First-principles data

m-HfO2, complex of N at an interstitial site and O-site F (N_i–F_O), charge +1, spin 1/2, on the O site with 3 Hf at a mean 2.08 Å, about C1 symmetry, nucleus: O with 4 Hf at 2.13 to 2.27 Å, 2.77 Å from the atom with the most spin by DD-PBE0 on HSE06 geometries (remark: this charge is never the stable one) → isotropic ¹⁷O hyperfine coupling a -14.1 MHz, axial ¹⁷O hyperfine coupling b (A∥ = a + 2b) -4.61 MHz, quadrupole coupling eQVzz/h of ¹⁷O -0.86 MHz, net spin on the atom (in its Voronoi cell) 0.028 electrons
low quartz (SiO2), complex of O-site F and Si-site Al (F_O–Al_Si), charge -1, spin 1/2, about C1 symmetry, nucleus: O with 1 Si at 1.58 Å and 1 Al at 1.73 Å, 3.31 Å from the atom with the most spin by DD-PBE0 on HSE06 geometries (remark: this charge is never the stable one) → isotropic ¹⁷O hyperfine coupling a -41.7 MHz, axial ¹⁷O hyperfine coupling b (A∥ = a + 2b) -2.83 MHz, quadrupole coupling eQVzz/h of ¹⁷O -4.16 MHz, net spin on the atom (in its Voronoi cell) 0.040 electrons
ZnGaInO4 (P2/m), vacancy on the In sublattice (V_In), Ga and Zn ordered in rows, charge 0, spin 1/2, on the In site with 6 O at a mean 2.19 Å, about C1 symmetry, nucleus: O with 1 O at 1.31 Å and 1 In at 2.41 Å, part of the defect and with the most spin by DD-PBE0 on HSE06 geometries (remark: the state is in doubt) → isotropic ¹⁷O hyperfine coupling a -48.6 MHz, axial ¹⁷O hyperfine coupling b (A∥ = a + 2b) -87.6 MHz, net spin on the atom (in its Voronoi cell) 0.499 electrons
baddeleyite (ZrO2), N at an interstitial site (N_i), charge -2, spin 1/2, about C1 symmetry, nucleus: O with 3 Zr at 2.04 to 2.15 Å, 2.51 Å from the atom with the most spin by DD-PBE0 on HSE06 geometries (remark: this charge is never the stable one) → isotropic ¹⁷O hyperfine coupling a -12.0 MHz, axial ¹⁷O hyperfine coupling b (A∥ = a + 2b) -7.42 MHz, net spin on the atom (in its Voronoi cell) 0.043 electrons
corundum (Al2O3), complex of H at an interstitial site and Al-site Si (H_i–Si_Al), charge -1, spin 1/2, about C3 symmetry, nucleus: O with 1 Si at 1.80 Å and 3 Al at 1.87 to 1.96 Å, 1.8 Å from the atom with the most spin, mean of 3 alike by HSE06 → isotropic ¹⁷O hyperfine coupling a -99.2 MHz, axial ¹⁷O hyperfine coupling b (A∥ = a + 2b) -10.8 MHz, quadrupole coupling eQVzz/h of ¹⁷O 2.61 MHz, field-gradient asymmetry η 0.23, net spin on the atom (in its Voronoi cell) 0.070 electrons, net s spin on the atom (in its PAW sphere) 0.011 electrons
ZrSiO4 (I4_1/amd), vacancy on the Zr sublattice (V_Zr), charge +1, spin 1/2, about C1 symmetry, nucleus: O with 1 Si at 1.63 Å and 2 Zr at 2.11 to 2.32 Å, 2.77 Å from the atom with the most spin by r²SCAN on HSE06 geometries (remark: the state is in doubt; in a test radical the isotropic part was over 25% off the all-electron value) → isotropic ¹⁷O hyperfine coupling a -7.34 MHz, axial ¹⁷O hyperfine coupling b (A∥ = a + 2b) -6.66 MHz
HfZrO4 (Pc), Ge on Hf's site, polar orthorhombic phase, Hf and Zr in alternate (001) planes, charge -1, spin 1/2, about C1 symmetry, nucleus: O with 2 Zr at 2.12 to 2.19 Å, 1 Hf at 2.20 Å and 1 Ge at 2.31 Å, 2.31 Å from the atom with the most spin by r²SCAN on HSE06 geometries (remark: this charge is never the stable one; in a test radical the isotropic part was over 25% off the all-electron value) → isotropic ¹⁷O hyperfine coupling a -79.2 MHz, axial ¹⁷O hyperfine coupling b (A∥ = a + 2b) -13.3 MHz
bixbyite In2O3, In-site Li (Li_In), charge -1, spin 1/2, on the In site with 6 O at a mean 2.19 Å, about C1 symmetry, nucleus: O with 1 Li at 2.09 Å and 3 In at 2.15 to 2.18 Å, 2.92 Å from the atom with the most spin by PBEsol on HSE06 geometries (remark: this charge is never the stable one) → isotropic ¹⁷O hyperfine coupling a -3.04 MHz, axial ¹⁷O hyperfine coupling b (A∥ = a + 2b) -10.9 MHz, quadrupole coupling eQVzz/h of ¹⁷O 2.71 MHz, net spin on the atom (in its Voronoi cell) 0.069 electrons